Simulation summary

crystal	system	functional	remark	calculated band gap Eg at Γ of the pristine host (no molecule present) [eV]	calculated Γ-point band gap of the supercell in the pre-reaction complex [eV]	calculated transition-state band gap at Γ [eV]	calculated product-state energy gap of the cell at the Gamma point [eV]
organosilicate glass (SiCOH) in porous form (methyl:Si = 2:3, cell formula Si27C18O45H54)	reaction Si-O + NH3 → Si-NH2 + H-O of one molecule with one Si-O bond, attack on Si bonded to 3 O and 1 C, cleaving one 1.64 Å bond to O that bridges 2 Si at 128°, site chosen for low TS energy	PBE0-D3(BJ) on r2SCAN+rVV10 geometries	the glass is a bond-switching model	7.82	6.52	6.91	7.35